Q: What does rVV10 give for CS2 in Cmce (+4.5% biaxial strain in the (010) plane)?
A: The E_strained − E_unstrained is 2.764 meV atom⁻¹ and the average in-plane stress (tensile positive) is 0.386 GPa.

Task: estimate the DFT-PBEsol result for As3In5P2 in I-4m2, tetragonal (biaxially strained by +1.6% in the (110) plane).
Answer: E_strained − E_unstrained 3.233 meV atom⁻¹ and average in-plane stress (tensile positive) 1.193 GPa

Q: What does PET-OMat-S (machine-learned potential) give for Ir2NpSi2 in P4/nmm, tetragonal (+0.75% uniaxial strain parallel to [001]) (remark: not the ground state)?
A: The E_strained − E_unstrained is 0.565 meV atom⁻¹ and the uniaxial tensile stress (negative in compression) is 1.403 GPa.

Q: What does DFT (r2SCAN) give for Mg2FeH6 in Fm-3m (+6.75% shear strain between [110] and [001])?
A: The E_strained − E_unstrained is 6.527 meV atom⁻¹ and the shear stress is 4.339 GPa.

Q: What does DFT-PBEsol give for Ga3Ir2Mg2 in C2/m, monoclinic (biaxially strained by +2.4% in the (001) plane, cell otherwise fixed) (remark: doubtful)?
A: The E_strained − E_unstrained is 11.76 meV atom⁻¹.

Q: What does GFN1-xTB (tight binding) give for Ge7Si3 in I-4m2, tetragonal (uniaxially strained by +2.4% along [100], zero transverse strain)?
A: The E_strained − E_unstrained is 5.203 meV atom⁻¹ and the uniaxial tensile stress (negative in compression) is 2.842 GPa.

Q: What does DFT-PBEsol give for LaNO2Ti in I2_12_12_1, orthorhombic (biaxially strained by +3% in the (001) plane)?
A: The E_strained − E_unstrained is 25.11 meV atom⁻¹ and the average in-plane stress (tensile positive) is 10.82 GPa.

Q: What does LAK give for FeInNbRu in F-43m, cubic (biaxially strained by +3% in the (001) plane)?
A: The E_strained − E_unstrained is 28.78 meV atom⁻¹ and the average in-plane stress (tensile positive) is 9.579 GPa.

Q: What does SevenNet-0+D3(BJ) (machine-learned potential) give for Ba4Mg4AsP3O2 in Amm2 (-3% biaxial strain in the (010) plane)?
A: The E_strained − E_unstrained is 9.156 meV atom⁻¹ and the average in-plane stress (tensile positive) is -2.310 GPa.

Q: What does DFT-PBEsol give for Ta2Au3 in I4/mmm (+2% uniaxial strain along [100], other dimensions held) (remark: doubtful)?
A: The E_strained − E_unstrained is 6.292 meV atom⁻¹.

Q: What does MACE-MPA-0 (machine-learned potential) give for Hg3S6Te2Zn5 in P3m1, trigonal (-0.5% uniaxial strain parallel to [0001])?
A: The E_strained − E_unstrained is 0.154 meV atom⁻¹ and the uniaxial tensile stress (negative in compression) is -0.391 GPa.

Task: estimate the OFR2 result for AlAs8Ga4In3 in Pm, monoclinic (biaxially strained by -1% in the (010) plane).
Answer: E_strained − E_unstrained 2.272 meV atom⁻¹ and average in-plane stress (tensile positive) -1.343 GPa

Task: estimate the hybrid DFT (HSE06) result for Ti2Sn in P63/mmc (-3% uniaxial strain along [11-20]).
Answer: E_strained − E_unstrained 9.926 meV atom⁻¹ and uniaxial tensile stress (negative in compression) -5.725 GPa

Task: estimate the DFT (r2SCAN) result for Ag (biaxially strained by +0.75% in the (111) plane) (remark: doubtful: the k-mesh, or the interpolation on it, may be too coarse).
Answer: E_strained − E_unstrained 0.801 meV atom⁻¹ and average in-plane stress (tensile positive) 1.172 GPa

Q: What does DFT-PBEsol give for FeLaO3 in Imma, orthorhombic (biaxially strained by -0.8% in the (001) plane) (remark: doubtful)?
A: The E_strained − E_unstrained is 1.276 meV atom⁻¹ and the average in-plane stress (tensile positive) is -2.367 GPa.

Q: What does DFT (r2SCAN) give for STe5Zr4 in C2/m, monoclinic (biaxially strained by -3% in the (010) plane)?
A: The E_strained − E_unstrained is 19.72 meV atom⁻¹ and the average in-plane stress (tensile positive) is -4.084 GPa.

Q: What does EAM (force field) give for AgAu6Pt in I4/mmm, tetragonal (biaxially strained by +1.5% in the (110) plane)?
A: The E_strained − E_unstrained is 4.007 meV atom⁻¹ and the average in-plane stress (tensile positive) is 2.575 GPa.

Q: What does MACE-MPA-0 (machine-learned potential) give for IrNb2O8Ru in Imm2, orthorhombic (biaxially strained by +1.5% in the (001) plane)?
A: The E_strained − E_unstrained is 4.507 meV atom⁻¹ and the average in-plane stress (tensile positive) is 4.218 GPa.

Q: What does r2SCAN+D3(BJ) give for C4H12Br6O4Ta2 in P-1, triclinic (biaxially strained by -3% in the (001) plane)?
A: The E_strained − E_unstrained is 2.562 meV atom⁻¹ and the average in-plane stress (tensile positive) is -1.032 GPa.

Task: estimate the DFT-PBEsol result for HgLaSSb in R-3m, rhombohedral (biaxially strained by -3.6% in the (0001) plane).
Answer: E_strained − E_unstrained 29.20 meV atom⁻¹ and average in-plane stress (tensile positive) -4.699 GPa

Q: What does r2SCAN+D3(BJ)-ATM give for N-Nb2O5 (biaxially strained by -3.6% in the (001) plane) (remark: doubtful: the cell isn't fully relaxed)?
A: The E_strained − E_unstrained is 43.47 meV atom⁻¹ and the average in-plane stress (tensile positive) is -13.64 GPa.

Q: What does PET-MAD-S 1.6 (machine-learned potential) give for Nb2NiV in Ama2, orthorhombic (+0.8% uniaxial strain parallel to [010])?
A: The E_strained − E_unstrained is 0.495 meV atom⁻¹ and the uniaxial tensile stress (negative in compression) is 1.257 GPa.

Task: estimate the CHGNet 0.3.0+D3(BJ) (machine-learned potential) result for In5Ga3As5Sb3 in R3m (+1.2% biaxial strain in the (0001) plane) (remark: doubtful: it relaxed to a cell whose proportions differ from the given one's by over 8%).
Answer: E_strained − E_unstrained 0.481 meV atom⁻¹ and average in-plane stress (tensile positive) 0.253 GPa

Task: estimate the rev-vdW-DF2 result for Br4CuIn in C2/m, monoclinic (biaxially strained by -2.4% in the (100) plane).
Answer: E_strained − E_unstrained 6.953 meV atom⁻¹ and average in-plane stress (tensile positive) -1.715 GPa